Simulation summary

## LaCrGeO5 (Pbam)
r2SCAN+U results
K/μ: 2.28
longitudinal speed of sound: 6.94 km/s
transverse sound velocity: 3.65 km/s
Debye-averaged speed of sound: 4.08 km/s
Debye temperature (ΘD): 531 K
minimum lattice thermal conductivity: 1.5 W/m·K

## Ba2Co2F11 (P32)
r2SCAN+U results
K/μ: 1.01
longitudinal speed of sound: 2.82 km/s
transverse sound velocity: 1.84 km/s
Debye-averaged speed of sound: 2.02 km/s
Debye temperature (ΘD): 242 K
minimum lattice thermal conductivity: 0.58 W/m·K

## TiTa3Ge2C2 (P3m1)
r2SCAN results
remark: metallic, and in good metals electrons carry most of the heat
K/μ: 2.30
longitudinal speed of sound: 5.36 km/s
transverse sound velocity: 2.81 km/s
Debye-averaged speed of sound: 3.15 km/s
Debye temperature (ΘD): 389 K
minimum lattice thermal conductivity: 1.1 W/m·K

## Ca6AuIn2 (P42/mnm)
r2SCAN results
remark: metallic, and in good metals electrons carry most of the heat
K/μ: 1.50
longitudinal speed of sound: 3.88 km/s
transverse sound velocity: 2.30 km/s
Debye-averaged speed of sound: 2.55 km/s
Debye temperature (ΘD): 242 K
minimum lattice thermal conductivity: 0.48 W/m·K

## YbB2C (P42/mbc)
r2SCAN results
remark: metallic, and in good metals electrons carry most of the heat
K/μ: 1.19
longitudinal speed of sound: 6.52 km/s
transverse sound velocity: 4.11 km/s
Debye-averaged speed of sound: 4.52 km/s
Debye temperature (ΘD): 615 K
minimum lattice thermal conductivity: 1.7 W/m·K

## Ba2Ag2Al3 (C2/m)
r2SCAN results
remark: metallic, and in good metals electrons carry most of the heat
K/μ: 2.53
longitudinal speed of sound: 3.45 km/s
transverse sound velocity: 1.75 km/s
Debye-averaged speed of sound: 1.97 km/s
Debye temperature (ΘD): 191 K
minimum lattice thermal conductivity: 0.41 W/m·K

## BiNi2InO6 (R3)
r2SCAN+U results
K/μ: 2.22
longitudinal speed of sound: 5.86 km/s
transverse sound velocity: 3.11 km/s
Debye-averaged speed of sound: 3.48 km/s
Debye temperature (ΘD): 457 K
minimum lattice thermal conductivity: 1.3 W/m·K

## SrPtZn2Sn (Imm2)
r2SCAN results
remark: metallic, and in good metals electrons carry most of the heat
K/μ: 2.78
longitudinal speed of sound: 3.48 km/s
transverse sound velocity: 1.71 km/s
Debye-averaged speed of sound: 1.93 km/s
Debye temperature (ΘD): 205 K
minimum lattice thermal conductivity: 0.49 W/m·K

## LiUNbO6 (P21/c)
r2SCAN results
K/μ: 1.92
longitudinal speed of sound: 5.50 km/s
transverse sound velocity: 3.05 km/s
Debye-averaged speed of sound: 3.40 km/s
Debye temperature (ΘD): 424 K
minimum lattice thermal conductivity: 1.1 W/m·K

## LaCo2Al5 (Immm)
r2SCAN results
remark: metallic, and in good metals electrons carry most of the heat
K/μ: 1.68
longitudinal speed of sound: 6.02 km/s
transverse sound velocity: 3.47 km/s
Debye-averaged speed of sound: 3.85 km/s
Debye temperature (ΘD): 447 K
minimum lattice thermal conductivity: 1.1 W/m·K

## YScPt2Ga4 (Amm2)
r2SCAN results
remark: metallic, and in good metals electrons carry most of the heat
K/μ: 2.05
longitudinal speed of sound: 4.63 km/s
transverse sound velocity: 2.52 km/s
Debye-averaged speed of sound: 2.81 km/s
Debye temperature (ΘD): 322 K
minimum lattice thermal conductivity: 0.79 W/m·K

## GdIrSi (Pnma)
r2SCAN results
remark: metallic, and in good metals electrons carry most of the heat
K/μ: 2.10
longitudinal speed of sound: 4.48 km/s
transverse sound velocity: 2.42 km/s
Debye-averaged speed of sound: 2.70 km/s
Debye temperature (ΘD): 306 K
minimum lattice thermal conductivity: 0.75 W/m·K

## KNaS2O7 (P-1)
r2SCAN results
K/μ: 2.11
longitudinal speed of sound: 4.12 km/s
transverse sound velocity: 2.22 km/s
Debye-averaged speed of sound: 2.48 km/s
Debye temperature (ΘD): 307 K
minimum lattice thermal conductivity: 0.82 W/m·K

## InAl2CrSe6 (C2/c)
r2SCAN results
K/μ: 2.04
longitudinal speed of sound: 4.62 km/s
transverse sound velocity: 2.52 km/s
Debye-averaged speed of sound: 2.81 km/s
Debye temperature (ΘD): 291 K
minimum lattice thermal conductivity: 0.65 W/m·K

## LaCuInGa2 (Imm2)
r2SCAN results
remark: metallic, and in good metals electrons carry most of the heat
K/μ: 1.86
longitudinal speed of sound: 4.33 km/s
transverse sound velocity: 2.42 km/s
Debye-averaged speed of sound: 2.70 km/s
Debye temperature (ΘD): 293 K
minimum lattice thermal conductivity: 0.68 W/m·K

## MnCoB3 (Cmcm)
r2SCAN results
remark: metallic, and in good metals electrons carry most of the heat
K/μ: 1.51
longitudinal speed of sound: 8.58 km/s
transverse sound velocity: 5.09 km/s
Debye-averaged speed of sound: 5.64 km/s
Debye temperature (ΘD): 850 K
minimum lattice thermal conductivity: 2.7 W/m·K